Simulation summary

We ran r2SCAN meta-GGA on Pt2HfO6 (P42/mnm) (temperature: 300) and found that its r2SCAN Boltzmann-transport lattice thermal conductivity κl along the best-conducting direction at room temperature is 20.59 W/m-K, its isotopically pure average lattice thermal conductivity at room temperature (r2SCAN, BTE) is 19.44 W/m-K, its τ_4ph⁻¹/τ_tot⁻¹ for heat-carrying modes (r2SCAN-BTE, T = 300 K) is 5.8 %, its Λ50 at room temperature (phonon BTE, r2SCAN) is 54.6 nm, its r2SCAN-BTE κl ∥ a at room temperature is 18.53 W/m-K and its κL along b at room temperature (r2SCAN, phonon BTE) is 18.53 W/m-K.
When CaCo2RuSb4TaTiV (R3m) (temperature: 300) is calculated with r2SCAN meta-GGA, the r2SCAN Boltzmann-transport lattice thermal conductivity κl along the best-conducting direction at room temperature is 8.72 W/m-K, the isotopically pure average lattice thermal conductivity at room temperature (r2SCAN, BTE) is 6.98 W/m-K, the τ_4ph⁻¹/τ_tot⁻¹ for heat-carrying modes (r2SCAN-BTE, T = 300 K) is 3.6 %, the Λ50 at room temperature (phonon BTE, r2SCAN) is 44.5 nm, the r2SCAN-BTE κl ∥ a at room temperature is 8.72 W/m-K and the κL along b at room temperature (r2SCAN, phonon BTE) is 8.72 W/m-K.
We ran r2SCAN meta-GGA on AlO4W (C2/m) (temperature: 300) and found that its r2SCAN Boltzmann-transport lattice thermal conductivity κl along the best-conducting direction at room temperature is 44.93 W/m-K, its isotopically pure average lattice thermal conductivity at room temperature (r2SCAN, BTE) is 33.05 W/m-K, its τ_4ph⁻¹/τ_tot⁻¹ for heat-carrying modes (r2SCAN-BTE, T = 300 K) is 2.6 %, its Λ50 at room temperature (phonon BTE, r2SCAN) is 72.2 nm, its r2SCAN-BTE κl ∥ a at room temperature is 25.44 W/m-K and its κL along b at room temperature (r2SCAN, phonon BTE) is 44.93 W/m-K.
We ran r2SCAN+rVV10 on Be4CdTe5 (P-4m2) (temperature: 300) and found that its r2SCAN Boltzmann-transport lattice thermal conductivity κl along the best-conducting direction at room temperature is 14.08 W/m-K, its isotopically pure average lattice thermal conductivity at room temperature (r2SCAN, BTE) is 12.23 W/m-K, its τ_4ph⁻¹/τ_tot⁻¹ for heat-carrying modes (r2SCAN-BTE, T = 300 K) is 10.6 %, its Λ50 at room temperature (phonon BTE, r2SCAN) is 55.0 nm, its r2SCAN-BTE κl ∥ a at room temperature is 14.08 W/m-K and its κL along b at room temperature (r2SCAN, phonon BTE) is 14.08 W/m-K.